According to hybrid DFT (HSE06), a (101) film of CoAu5 (≈11-Å-thick layer, film plane {331} in the underlying cubic frame, outermost Au exchanged for Zn) has a net spin moment of 0.4 μ_B/atom.

According to hybrid DFT (HSE06), the tetragonal CaCo2B2N (100) surface [I4/mmm] (3.4 Å thick film) has a net spin moment of 0.6 μ_B/atom.